| Formula | Symmetry | Case | Method | Remark | Formation energy [eV] |
|---|---|---|---|---|---|
| Ru3PtPd2Si3 | Pm | Si(Pd)[0] center (3-fold site), supercell size: 36 atoms, reference: pure elements | MACE-MPA-0 (machine-learned potential) | doubtful: it relaxed to a cell whose proportions differ from the given one's by over 8% | -0.19 |
| YRuIn5 | P4/mmm | Y(i)[0] center, supercell size: 28 atoms, reference: pure elements | r²SCAN | - | -0.22 |
| AgCuZn2 | I-4m2 | Cu(Zn)[0] center (site 1 of 2), supercell size: 36 atoms, reference: pure elements | HSE06 | doubtful: it includes the strain energy of another functional's geometry | 0.13 |
| Ta3Nb2W5 | P2/m | V(Nb)[0] center, supercell size: 40 atoms, reference: pure elements | PBEsol | - | 3.80 |